Computed values

Compound, Symmetry, Theory, Calculated energy band gap [eV]
ScMoB2O6, "C2/c, monoclinic", DFT-HSE06, 3.21
MoCu2O5, "C2/m, monoclinic", DFT-HSE06, 3.07